Calculations on SrMoPO2 (P4/mmm) (at 16 GPa) with optB86b-vdW+U yield a calculated band gap of 0.00 eV.
Calculations on Ca2HfGeO6 (I4/m) with evGW@r2SCAN yield a calculated band gap of 7.66 eV.
Calculations on W2CoAg (Pmm2) (at 8 GPa) with DFT (PBEsol) yield a calculated band gap of 0.00 eV.
With DFT (PBEsol), we obtain for orthorhombic tridymite (SiO2) (C2221) (+1% uniaxial strain along [100]) a calculated band gap of 5.57 eV. In the lab, unstrained SiO2 (quartz, P3121) shows a band gap of 9.0 eV (approximate).